First-principles data

La2Ir4CuP3 in P-4m2
functional: r2SCAN
states at Fermi level with spin-orbit coupling: 0.33 per eV per atom
cohesive energy with spin-orbit coupling: 5.69 eV/atom